Calculated properties

Calculations on CsTaH6 [R-3] with HSE06 yield a calculated band gap of 2.34 eV.
Calculations on NaAlSTe [I212121] with HSE06 yield a mean electron mass of 0.27 m_e.